Simulation summary

Y2Hf2N3 [C2/m], (010) surface, 8.4 Å film by r2SCAN => mean distance to the nearest neighbour 2.173 Å, distance between the film's outermost nuclei 6.896 Å, shortest distance between two atoms 2.053 Å
Pd8GaGe2 [Immm, #71], substitutional cadmium on the palladium site (next to 2 Ga, 2 Ge and 7 Pd), 12.5% Cd doping by PBEsol => density of states within about 0.4 eV of the Fermi level 0.302 states/eV per atom
(010)-oriented TlHfS2F surface [P21/m, #11], 3.6-Å-thick slab by PBEsol => electron affinity 4.2 eV
Pd3NiGa4 [R3, #146] by PBEsol => elastic constant C33 236.0 GPa, elastic constant C44 56.01 GPa, Poisson's ratio (Hill average) 0.335
Co2B [I4/mcm, #140], substitutional tantalum on the cobalt site, 1 out of 16 by r²SCAN+rVV10 => substitution energy 0.2 eV
Pb3GeSe4 [Pm, #6] by HISS+SOC (remark: doubtful: it includes the strain energy of another functional's geometry) => energy of mixing from GeSe and PbSe in the R-3m structure 19.30 meV/atom
AlGaBi2O8 [Immm, #71] by r2SCAN => energy of formation -1.6 eV/atom
Ti5Ta3N4 [P4mm, #99], substitutional carbon on the nitrogen site (site 4 of 4), 1 out of 16 by r2SCAN (remark: doubtful: the cells may differ in a second way, such as a distortion that only some of them made, so their differences needn't come from the stated change) => lattice constant a 3.099 Å, lattice constant c 15.91 Å, mean distance from the doped site to its 6 nearest neighbours 2.148 Å, change in volume per atom 1.170 %
Hf5Zn [P4/mmm, #123], neutral hafnium monovacancy (site 2 of 3), zinc-rich, 24 atoms/cell by PBEsol => defect formation energy 2.1 eV
Hf5In3 [P63/mcm, #193], substitutional tungsten on the hafnium site (8-fold site), 1 out of 20 by HISS => density of states within about 0.4 eV of the Fermi level 0.508 states/eV per atom
(11-20)-oriented ZrAuCu surface [P-6m2, #187], 6.7-Å-thick slab by r2SCAN => surface energy 1.9 J/m2
FeCo4Ge [C2/m, #12] by r2SCAN => net moment 1.4 μB/atom
CrPtPd6 [P4/mmm], Ga substituting for Pt, 1 in 4 by HSE06 (remark: doubtful) => net spin moment of the cell 9.147 μB
Sr4In2N [I41/amd, #141], substitutional boron on the nitrogen site, 1 out of 4 by r2SCAN (remark: doubtful: a missing or small moment may come from starting with too little spin, or none) => substitution energy 4.8 eV
Cu3BiSe4 [I-42m, #121], substitutional zirconium on the bismuth site, 1 out of 4 by r2SCAN => substitution energy -3.0 eV
beta-NaFeO2-type ZnGeN2, substitutional tungsten on the zinc site, 1 out of 8 by r2SCAN (remark: doubtful: it includes the strain energy of another functional's geometry) => substitution energy 5.4 eV
MgZr2, (10-11) film, about 14 Å thick, with Cd for the outermost Mg by r2SCAN => work function 3.9 eV
gamma′-GaSe [R-3m, #166], freestanding sheet, thickness of 2 layers by r²SCAN+D3(BJ) => electron affinity 3.8 eV; vs experimental value: GaSe (phase not stated): electron affinity 3.35 eV
IrCoGe2 [Fm-3m], (110) surface, 4.2 Å film by PBEsol => density of states within about 0.2 eV of the Fermi level 0.717 states/eV per atom, largest spin moment on one atom 0.000 μB
Ca3Mg2In2 [Immm, #71] by BLYP => density of states within about 0.2 eV of the Fermi level 0.492 states/eV per atom, shear modulus (Hill average) 18.80 GPa, Young's modulus (Hill average) 46.28 GPa, Poisson's ratio (Hill average) 0.231, longitudinal speed of sound in a polycrystal 4.158 km/s, transverse speed of sound in a polycrystal 2.460 km/s
(001)-oriented B1 AgF surface, 4.9-Å-thick slab by rev-vdW-DF2 (remark: doubtful: it includes the strain energy of another functional's geometry) => surface energy 0.4 J/m2
Au2Cu2Sn3Bi [P3m1], (11-20) surface, 10.7 Å film by BEEF-vdW => work function 4.5 eV
AsPSe3 [C2/m] by HSE06+D3 => density 4.863 g/cm³, mean distance to the nearest neighbour 2.355 Å, lattice constant a 13.14 Å, lattice constant b 3.619 Å, lattice constant c 10.55 Å, β of the conventional cell 111.0 °
Cr2GaC MAX phase, substitutional zirconium on the gallium site, 12.5% Zr doping by LDA => density of states within about 0.4 eV of the Fermi level 0.873 states/eV per atom